Simulation summary

Calculations on CsNaHfO3 (space group Cmcm) with DFT-r2SCAN yield a theoretical direct band gap with SOC of 4.72 eV.

With DFT-r2SCAN, we obtain for TlBa2LaO5 (space group Cmc21) a theoretical direct band gap with SOC of 1.50 eV.

Calculations on antimony oxysulfide (space group Cmc21) with r2SCAN+rVV10 yield a theoretical direct band gap with SOC of 0.70 eV.

Calculations on PbNp2O8 (space group C2/m) with DFT-r2SCAN yield a theoretical direct band gap with SOC of 0.65 eV.

Calculations on CsCaBiI6 (space group P312) with r2SCAN+rVV10 yield a theoretical direct band gap with SOC of 2.09 eV.

With r2SCAN+rVV10, we obtain for Tl5SeBr2F (space group Cmc21) a theoretical direct band gap with SOC of 1.58 eV.

Calculations on Rb3SbSe4 (space group I-43m) with r2SCAN+rVV10 yield a theoretical direct band gap with SOC of 1.86 eV.

Calculations on Ba3OTe2 (space group Pnma) with r2SCAN+rVV10 yield a theoretical direct band gap with SOC of 1.88 eV.

Calculations on Cs3HgZn2F9 (space group P-3m1) with DFT-r2SCAN yield a theoretical direct band gap with SOC of 3.02 eV.

Calculations on Tl2CeAg2Te4 (space group C2/m) with r2SCAN+rVV10 yield a theoretical direct band gap with SOC of 0.24 eV.

With r2SCAN+rVV10, we obtain for C24H24I6N12O2 (space group P-1) a theoretical direct band gap with SOC of 1.68 eV.

Calculations on Rb4U3O8(AsO4)2 (space group P21/m) with DFT-r2SCAN yield a theoretical direct band gap with SOC of 1.89 eV.